Calculated properties

PBEsol (partly with r2SCAN force constants) + T-matrix and Boltzmann transport run on 3C-silicon carbide, point defect B_i, N_defect = 1e20 cm^-3, charge state +1, free-carrier scattering omitted (remark: the same calculation in r2SCAN missed its lab check on dopants that give free carriers; the defect's scattering is probably a little low; may not be converged in the phonon mesh; from a small supercell, whose images affect the defect strongly) finished: κL reduction at room temperature = 40 %, excess thermal resistivity at room temperature = 1.4 m K/kW
r2SCAN + T-matrix and Boltzmann transport run on indium gallium zinc oxide (ZnInGaO4) (R3m, No. 160), point defect Sc_In, ordered structure, neutral defects, concentration 1 × 10²⁰ cm⁻³, directionally averaged (remark: this method missed its lab check; the real, disordered material conducts heat much less well; probably a little high, from the phonon mesh) finished: κL reduction at room temperature = 5.3 %, excess thermal resistivity at room temperature = 2.2 m K/kW